{"compound": "V2N", "space_group": "P-31m", "system": "Ga on N's site, the lowest of the inequivalent sites, rich limits set by the pure elements or spontaneous vacancies, ignoring other compounds", "method": "r2SCAN", "remark": "not checked against measurements", "solution energy (V-rich, Ga from bulk Ga) [eV]": 3.43, "solution energy (N-rich, Ga from bulk Ga) [eV]": 6.71}
{"compound": "cubic rhodium aluminide", "space_group": "Pm-3m", "system": "sodium at the rhodium position, Δμ_i ≤ 0 and vacancy E_f ≥ 0 as the only bounds on the rich limits, no limits from other compounds", "method": "r2SCAN", "remark": "not checked against measurements", "solution energy (Rh-rich, Na from bulk Na) [eV]": 3.65, "solution energy (Al-rich, Na from bulk Na) [eV]": 1.87}
{"compound": "vitreous La2Si2O7", "system": "one H2O molecule, most favorable site in one cell, center to nearest glass atom 2 Å before insertion, shortest contact after insertion 1.51 Å for H–O", "method": "rev-vdW-DF2 on r²SCAN+rVV10 geometries", "remark": "not checked against measurements; a learned potential made the glass; bonds of the glass change; for the intact gas, which may also react with the glass", "solution energy (from the free gas, negative if bound) [eV]": -0.89}
{"compound": "trigonal diniobium nitride", "space_group": "P-31m", "system": "zinc at the niobium position, Δμ_i ≤ 0 and vacancy E_f ≥ 0 as the only bounds on the rich limits, no limits from other compounds", "method": "optB86b-vdW on r²SCAN geometries", "remark": "not checked against measurements", "solution energy (Nb-rich, Zn from bulk Zn) [eV]": 2.32, "solution energy (N-rich, Zn from bulk Zn) [eV]": 0.74}